Computed values

Crystal & Symmetry & System & Method & Remark & Nearest-neighbour distance dNN of Mo (neighbour: O), charge +4 [Å] \\
\hline
ordered Mg0.5Zn0.5O & Pmc21, no. 26 & molybdenum interstitial defect, chemically ordered alloy & DD-RSH-CAM & the guest may have taken a host atom's site; this charge state isn't settled & 1.80 \\